First-principles data

| Formula | Space group | Case | Functional | Remark | Result |
|---|---|---|---|---|---|
| wurtzite AlN | P63mc | Pt on Al's site, neutral, 3 unpaired electrons, 1e20 defects/cm³ | HSE06 (partly with r2SCAN force constants) + T-matrix and Boltzmann transport | the same calculation in r2SCAN missed its lab check; leaves out scattering by the defect's spin or reorientation | mean phonon-defect scattering rate from the mass change alone (2 THz) 9.0 ns⁻¹; mean phonon-defect scattering rate from the mass change alone (3 THz) 190 ns⁻¹; mean phonon-defect scattering rate from the mass change alone (4 THz) 500 ns⁻¹; mean phonon-defect scattering rate from the mass change alone (6 THz) 83 ns⁻¹; mean phonon-defect scattering rate from the mass change alone (8 THz) 57 ns⁻¹; mean phonon-defect scattering rate from the mass change alone (12 THz) 76 ns⁻¹ |
| zinc blende GaP | F-43m | point defect Cl_P, charge state +2, free-carrier scattering neglected, defect concentration 1 × 10²⁰ cm⁻³ | r2SCAN + T-matrix and Boltzmann transport | this method missed its lab check on dopants that give free carriers | mean phonon-defect scattering rate from the mass change alone (0.5 THz) 3.7e-05 ns⁻¹; mean phonon-defect scattering rate from the mass change alone (1 THz) 0.00065 ns⁻¹; mean phonon-defect scattering rate from the mass change alone (1.5 THz) 0.0038 ns⁻¹; mean phonon-defect scattering rate from the mass change alone (2 THz) 0.016 ns⁻¹; mean phonon-defect scattering rate from the mass change alone (3 THz) 0.16 ns⁻¹ |
| GaInO₄Zn | R3m | point defect Ca_In, ordered structure, -1 charge state, defect concentration 1×10²⁰ cm⁻³, electron-phonon scattering neglected | HSE06 (partly with r2SCAN force constants) + T-matrix and Boltzmann transport | the same calculation in r2SCAN missed its lab check on dopants that give free carriers; the real, disordered material conducts heat much less well | mean phonon-defect scattering rate from the mass change alone (0.5 THz) 0.0060 ns⁻¹; mean phonon-defect scattering rate from the mass change alone (1 THz) 0.089 ns⁻¹; mean phonon-defect scattering rate from the mass change alone (1.5 THz) 0.46 ns⁻¹; mean phonon-defect scattering rate from the mass change alone (2 THz) 1.1 ns⁻¹; mean phonon-defect scattering rate from the mass change alone (3 THz) 11 ns⁻¹; mean phonon-defect scattering rate from the mass change alone (4 THz) 20 ns⁻¹ |
| β-N₄Si₃ | P6₃/m | point defect La_Si, charge state -1, off-site La (interstitial–vacancy-like), free-carrier scattering neglected, defect concentration 1×10²⁰ cm⁻³ | HSE06 (partly with r2SCAN force constants) + T-matrix and Boltzmann transport | the same calculation in r2SCAN missed its lab check on dopants that give free carriers; this method makes the pure crystal's conductivity far too high | mean phonon-defect scattering rate from the mass change alone (2 THz) 2.8 ns⁻¹; mean phonon-defect scattering rate from the mass change alone (3 THz) 31 ns⁻¹; mean phonon-defect scattering rate from the mass change alone (4 THz) 130 ns⁻¹; mean phonon-defect scattering rate from the mass change alone (6 THz) 180 ns⁻¹; mean phonon-defect scattering rate from the mass change alone (8 THz) 88 ns⁻¹; mean phonon-defect scattering rate from the mass change alone (12 THz) 68 ns⁻¹ |
| zinc blende GeSi | - | point defect Nb_Ge, ordered model, q = +1, Nb relaxed off-site, without phonon–carrier scattering, n_def = 1×10²⁰ cm⁻³ | r2SCAN + T-matrix and Boltzmann transport | this method missed its lab check on dopants that give free carriers; the real, disordered material conducts heat much less well | mean phonon-defect scattering rate from the mass change alone (0.5 THz) 0.00077 ns⁻¹; mean phonon-defect scattering rate from the mass change alone (1 THz) 0.014 ns⁻¹; mean phonon-defect scattering rate from the mass change alone (1.5 THz) 0.087 ns⁻¹; mean phonon-defect scattering rate from the mass change alone (2 THz) 0.43 ns⁻¹; mean phonon-defect scattering rate from the mass change alone (3 THz) 6.8 ns⁻¹; mean phonon-defect scattering rate from the mass change alone (4 THz) 5.6 ns⁻¹ |
| 4H-CSi | P6₃mc | point defect F_C, polytype 4H, site C_h, q = +3, N_def = 1E20 cm^-3, carrier scattering excluded | HSE06 (partly with r2SCAN force constants) + T-matrix and Boltzmann transport | the same calculation in r2SCAN missed its lab check on dopants that give free carriers; rough, as a distortion around the defect is nearly unstable | mean phonon-defect scattering rate from the mass change alone (2 THz) 0.0044 ns⁻¹; mean phonon-defect scattering rate from the mass change alone (3 THz) 0.023 ns⁻¹; mean phonon-defect scattering rate from the mass change alone (4 THz) 0.075 ns⁻¹; mean phonon-defect scattering rate from the mass change alone (6 THz) 0.44 ns⁻¹; mean phonon-defect scattering rate from the mass change alone (8 THz) 2.5 ns⁻¹; mean phonon-defect scattering rate from the mass change alone (12 THz) 2.6 ns⁻¹ |
| AlSb | F-43m | Ga on Al's site, neutral, 1e20 defects/cm³ | r2SCAN + T-matrix and Boltzmann transport | this method missed its lab check | mean phonon-defect scattering rate from the mass change alone (0.5 THz) 0.0087 ns⁻¹; mean phonon-defect scattering rate from the mass change alone (1 THz) 0.20 ns⁻¹; mean phonon-defect scattering rate from the mass change alone (1.5 THz) 2.9 ns⁻¹; mean phonon-defect scattering rate from the mass change alone (2 THz) 11 ns⁻¹; mean phonon-defect scattering rate from the mass change alone (3 THz) 6.4 ns⁻¹ |
| α-Al₂O₃ | - | point defect Ni_Al, 1 × 10^20 defects per cm^3, each with charge -1 and 2 unpaired electrons, no phonon scattering by free carriers | PBEsol (partly with r2SCAN force constants) + T-matrix and Boltzmann transport | the same calculation in r2SCAN missed its lab check on dopants that give free carriers; leaves out scattering by the defect's spin or reorientation | mean phonon-defect scattering rate from the mass change alone (2 THz) 0.12 ns⁻¹; mean phonon-defect scattering rate from the mass change alone (3 THz) 0.80 ns⁻¹; mean phonon-defect scattering rate from the mass change alone (4 THz) 3.7 ns⁻¹; mean phonon-defect scattering rate from the mass change alone (6 THz) 64 ns⁻¹; mean phonon-defect scattering rate from the mass change alone (8 THz) 70 ns⁻¹; mean phonon-defect scattering rate from the mass change alone (12 THz) 31 ns⁻¹ |
| zinc blende InP | - | point defect As_In, charge state +2, free-carrier scattering neglected, defect concentration 1 × 10²⁰ cm⁻³ | r2SCAN + T-matrix and Boltzmann transport | this method missed its lab check on dopants that give free carriers | mean phonon-defect scattering rate from the mass change alone (0.5 THz) 0.0062 ns⁻¹; mean phonon-defect scattering rate from the mass change alone (1 THz) 0.13 ns⁻¹; mean phonon-defect scattering rate from the mass change alone (1.5 THz) 1.1 ns⁻¹; mean phonon-defect scattering rate from the mass change alone (2 THz) 8.3 ns⁻¹; mean phonon-defect scattering rate from the mass change alone (3 THz) 36 ns⁻¹ |
| zinc blende AsB | - | point defect Cr_B, 1 × 10^20 defects per cm^3, each with charge +1 and 2 unpaired electrons, no phonon scattering by free carriers | r2SCAN + T-matrix and Boltzmann transport | this method missed its lab check on dopants that give free carriers; leaves out scattering by the defect's spin or reorientation | mean phonon-defect scattering rate from the mass change alone (1.5 THz) 0.074 ns⁻¹; mean phonon-defect scattering rate from the mass change alone (2 THz) 0.26 ns⁻¹; mean phonon-defect scattering rate from the mass change alone (3 THz) 1.9 ns⁻¹; mean phonon-defect scattering rate from the mass change alone (4 THz) 13 ns⁻¹; mean phonon-defect scattering rate from the mass change alone (6 THz) 14 ns⁻¹; mean phonon-defect scattering rate from the mass change alone (8 THz) 5.9 ns⁻¹ |
| BN | F-43m | Y on B's site, neutral, 1e20 defects/cm³ | HSE06 (partly with r2SCAN force constants) + T-matrix and Boltzmann transport | the same calculation in r2SCAN missed its lab check; from a small supercell, whose images affect the defect strongly | mean phonon-defect scattering rate from the mass change alone (3 THz) 1.1 ns⁻¹; mean phonon-defect scattering rate from the mass change alone (4 THz) 4.8 ns⁻¹; mean phonon-defect scattering rate from the mass change alone (6 THz) 83 ns⁻¹; mean phonon-defect scattering rate from the mass change alone (8 THz) 630 ns⁻¹; mean phonon-defect scattering rate from the mass change alone (12 THz) 88 ns⁻¹; mean phonon-defect scattering rate from the mass change alone (16 THz) 62 ns⁻¹ |
| zinc blende BP | - | point defect Sb_B, charge state 0, 1×10²⁰ defects per cm³ | PBEsol (partly with r2SCAN force constants) + T-matrix and Boltzmann transport | the same calculation in r2SCAN missed its lab check; rough, as its electronic state depends on the k-points | mean phonon-defect scattering rate from the mass change alone (1.5 THz) 0.61 ns⁻¹; mean phonon-defect scattering rate from the mass change alone (2 THz) 2.4 ns⁻¹; mean phonon-defect scattering rate from the mass change alone (3 THz) 28 ns⁻¹; mean phonon-defect scattering rate from the mass change alone (4 THz) 400 ns⁻¹; mean phonon-defect scattering rate from the mass change alone (6 THz) 94 ns⁻¹; mean phonon-defect scattering rate from the mass change alone (8 THz) 70 ns⁻¹ |
| wurtzite GaN | P63mc | Ge on Ga's site, charge +1, no free-carrier scattering, 1e20 defects/cm³ | PBEsol (partly with r2SCAN force constants) + T-matrix and Boltzmann transport | the same calculation in r2SCAN missed its lab check on dopants that give free carriers | mean phonon-defect scattering rate from the mass change alone (1 THz) 8.6e-05 ns⁻¹; mean phonon-defect scattering rate from the mass change alone (1.5 THz) 0.00046 ns⁻¹; mean phonon-defect scattering rate from the mass change alone (2 THz) 0.0016 ns⁻¹; mean phonon-defect scattering rate from the mass change alone (3 THz) 0.010 ns⁻¹; mean phonon-defect scattering rate from the mass change alone (4 THz) 0.070 ns⁻¹; mean phonon-defect scattering rate from the mass change alone (6 THz) 0.22 ns⁻¹ |
| wurtzite OZn | - | point defect As_Zn, charge state +3, free-carrier scattering neglected, defect concentration 1 × 10²⁰ cm⁻³ | HSE06 (partly with r2SCAN force constants) + T-matrix and Boltzmann transport | the same calculation in r2SCAN missed its lab check on dopants that give free carriers | mean phonon-defect scattering rate from the mass change alone (1.5 THz) 0.020 ns⁻¹; mean phonon-defect scattering rate from the mass change alone (2 THz) 0.075 ns⁻¹; mean phonon-defect scattering rate from the mass change alone (3 THz) 1.1 ns⁻¹; mean phonon-defect scattering rate from the mass change alone (4 THz) 1.6 ns⁻¹ |
| diamond-cubic Ge | - | point defect Ga_Ge, charge state -1, free-carrier scattering neglected, defect concentration 1 × 10²⁰ cm⁻³ | HSE06 (partly with r2SCAN force constants) + T-matrix and Boltzmann transport | the same calculation in r2SCAN missed its lab check on dopants that give free carriers | mean phonon-defect scattering rate from the mass change alone (0.5 THz) 1.7e-05 ns⁻¹; mean phonon-defect scattering rate from the mass change alone (1 THz) 0.00030 ns⁻¹; mean phonon-defect scattering rate from the mass change alone (1.5 THz) 0.0021 ns⁻¹; mean phonon-defect scattering rate from the mass change alone (2 THz) 0.017 ns⁻¹; mean phonon-defect scattering rate from the mass change alone (3 THz) 0.058 ns⁻¹; mean phonon-defect scattering rate from the mass change alone (4 THz) 0.034 ns⁻¹ |
| bixbyite In₂O₃ | Ia-3 | point defect C_O, net charge -1, 1 unpaired e⁻, 1E20 defects/cc, free-carrier scattering omitted | HSE06 (partly with r2SCAN force constants) + T-matrix and Boltzmann transport | the same calculation in r2SCAN missed its lab check on dopants that give free carriers; leaves out scattering by the defect's spin or reorientation; the change in the bonds probably reaches beyond the atoms calculated | mean phonon-defect scattering rate from the mass change alone (0.5 THz) 1.7e-05 ns⁻¹; mean phonon-defect scattering rate from the mass change alone (1 THz) 0.00026 ns⁻¹; mean phonon-defect scattering rate from the mass change alone (1.5 THz) 0.0013 ns⁻¹; mean phonon-defect scattering rate from the mass change alone (2 THz) 0.0038 ns⁻¹; mean phonon-defect scattering rate from the mass change alone (3 THz) 0.014 ns⁻¹; mean phonon-defect scattering rate from the mass change alone (4 THz) 0.017 ns⁻¹ |